Calculated properties

[r²SCAN] Y₂CoRu₃ (R-3m, No. 166), 99Ru Mössbauer spectrum: isomer shift against Ru metal (Ru) = 0.17 mm/s, quadrupole coupling (Ru) = 0.29 mm/s, field gradient Vzz (Ru) = 3.77 ×10²¹ V/m², field gradient's asymmetry (Ru) = 0.39
[r²SCAN] Y₃Ru₂Rh (P4/mmm, No. 123), 99Ru Mössbauer spectrum: isomer shift against Ru metal (Ru) = -0.19 mm/s, quadrupole coupling (Ru) = 0.08 mm/s, field gradient Vzz (Ru) = 1.07 ×10²¹ V/m², field gradient's asymmetry (Ru) = 0.00
[r²SCAN] VRuIrAl (F-43m, No. 216), 99Ru Mössbauer spectrum: isomer shift against Ru metal (Ru) = -0.30 mm/s, quadrupole coupling (Ru) = 0.00 mm/s
[r²SCAN] BaLaZnRuO₆ (P1, No. 1), 99Ru Mössbauer spectrum: isomer shift against Ru metal (Ru) = 0.02 mm/s, quadrupole coupling (Ru) = -0.04 mm/s, field gradient Vzz (Ru) = -0.47 ×10²¹ V/m², field gradient's asymmetry (Ru) = 0.78
[r²SCAN] RuIrP (F-43m, No. 216), 99Ru Mössbauer spectrum: isomer shift against Ru metal (Ru) = -0.50 mm/s, quadrupole coupling (Ru) = 0.00 mm/s
[r²SCAN] NbVMoRu (F-43m, No. 216), 99Ru Mössbauer spectrum: isomer shift against Ru metal (Ru) = 0.10 mm/s, quadrupole coupling (Ru) = 0.00 mm/s
[r²SCAN] FeNiRuAl (F-43m, No. 216), 99Ru Mössbauer spectrum: isomer shift against Ru metal (Ru) = -0.23 mm/s, quadrupole coupling (Ru) = 0.00 mm/s
[r²SCAN] ScRuZn₄ (F-43m, No. 216), 99Ru Mössbauer spectrum: isomer shift against Ru metal (Ru) = -0.62 mm/s, quadrupole coupling (Ru) = 0.00 mm/s
[r²SCAN] YRuSi (Pnma), 99Ru Mössbauer spectrum: isomer shift against Ru metal (Ru) = -0.25 mm/s, quadrupole coupling (Ru) = 0.48 mm/s, field gradient Vzz (Ru) = 6.23 ×10²¹ V/m², field gradient's asymmetry (Ru) = 0.21
[r²SCAN] Mg₈RuCu₂ (Immm, No. 71), 99Ru Mössbauer spectrum: isomer shift against Ru metal (Ru) = -0.45 mm/s, quadrupole coupling (Ru) = -0.37 mm/s, field gradient Vzz (Ru) = -4.82 ×10²¹ V/m², field gradient's asymmetry (Ru) = 0.54
[r²SCAN+rVV10] K₂RuBr₆ (C2/m, No. 12), 99Ru Mössbauer spectrum: isomer shift against Ru metal (Ru) = -0.47 mm/s, quadrupole coupling (Ru) = 1.51 mm/s, field gradient Vzz (Ru) = 19.5 ×10²¹ V/m², field gradient's asymmetry (Ru) = 0.23
[r²SCAN] LaRu2Si2N (I4/mmm), 99Ru Mössbauer spectrum: isomer shift against Ru metal (Ru) = -0.20 mm/s, quadrupole coupling (Ru) = 0.97 mm/s, field gradient Vzz (Ru) = 12.6 ×10²¹ V/m², field gradient's asymmetry (Ru) = 0.00